CrVO4 in Cmmm; DFT-PBE; DOS near EF (about ±0.2 eV) 0.341 states/eV per atom; spin polarization P close to the Fermi level 96.32 %; largest local spin magnetic moment μ_spin 1.889 μ_B [experiment: CrVO4 (CrVO4 type, Cmcm): ordered moment 2.1 μB (for Cr, neutron diffraction)]
gamma-Ni; DFT-PBE; DOS near EF (about ±0.2 eV) 1.696 states/eV per atom; mean Fermi speed 2.828 10⁵ m/s; spin polarization P close to the Fermi level -79.67 %; largest local spin magnetic moment μ_spin 0.688 μ_B [experiment: ordered moment 0.6 μB (fcc, for Ni, 0 K, neutron diffraction)]
FeNiO3 in R-3; DFT-PBE; DOS near EF (about ±0.2 eV) 0.619 states/eV per atom; largest local spin magnetic moment μ_spin 1.319 μ_B
PtAg₂O₂ in R3̄m; DFT-PBEsol; DOS near EF (about ±0.2 eV) 0.260 states/eV per atom